DFT results

(100)-oriented Cs2PbCl2Br2 surface [I4/mmm], 8.4 Å thick; HSE06; average nearest-neighbor distance 3.085 Å; film thickness (nucleus to nucleus) 5.748 Å; shortest interatomic distance d_min 2.758 Å
(100)-oriented Pd2AuGa2 surface [P4/mbm], 10.7 Å thick; LDA; work function 5.16 eV
orthorhombic MnCoSi [Pnma]; PBEsol; net magnetic moment μ 1.07 μB per atom
Pd5Pt3Te12 [Pm]; PET-OMat-S (machine-learned potential); formation energy -0.34 eV per atom
Mo3W3Al8 [Amm2]; r2SCAN (remark: doubtful: the cell and its end members may not have kept one structure); mixing energy relative to W3Al4 and Mo3Al4 in the I4/mmm structure 0.907 meV/atom
SrCaSn, (110) film, about 11 Å thick, with Mg for the outermost Ca; LDA; E_vac − E_CBM 3.24 eV
Li2TeI6 [R-3], sheet, 1 layer; LDA; theoretical smallest valence-to-conduction band gap at the same k-point 2.111 eV
(100)-oriented HfTi2N surface [Cmmm], 4.6 Å thick; r2SCAN; surface energy σ 2.06 J m-2
(11-20)-oriented Pd2AsTe surface [P-6m2], 9.9 Å thick; optB86b-vdW (remark: doubtful); DOS near EF (about ±0.2 eV) 0.528 states/eV per atom
(100)-oriented Pt8Ge surface [I4/mmm], 8.3 Å thick; HSE06; work function 5.15 eV
AlBr4 [P-1], neutral Li interstitial, 30-atom cell, from the pure elements; r2SCAN+D3(BJ); formation energy -2.13 eV
(010)-oriented anticotunnite Li2O surface, 6.2 Å thick; optB88-vdW; ionization energy 3.96 eV
(100)-oriented In4AlP2Sb3 surface [C2], 9.7 Å thick; PBEsol; ionization energy 4.36 eV
KCrC4H4O10 [C2/m], V_O^0 defect (site 1 of 3), 40-atom cell, μi = μi(pure element); r2SCAN; formation energy 4.03 eV
MgI2 [R-3m], sheet, 1 layer; MS1; reciprocal of the direction-averaged inverse hole effective mass 0.662 m_e
CrAu3 [I4/mmm], V_Cr^0 defect, 32-atom supercell; r2SCAN; average outward displacement of the defect's nearest neighbors -0.025 Å; largest displacement magnitude among host-lattice atoms 0.026 Å